Simulation summary

crystal & symmetry & case & method & result \\
\hline
strontium chromium oxide Sr3Cr2O8 & No. 166 & under uniaxial strain of +0.75% in the [0001] direction & MACE-MPA-0 (machine-learned potential) & elastic strain energy 0.304 meV atom⁻¹; σ_uniaxial (tensile > 0) 0.885 GPa \\
IrPtGe2Si2 & No. 166 & (0001)-plane biaxial strain: +2.4%, cell clamped out of plane & r2SCAN meta-GGA & density of electronic states g(E) within roughly 0.2 eV on either side of the Fermi level 0.213 states/eV per atom; mean in-plane stress σ∥ (positive = tensile) 7.443 GPa \\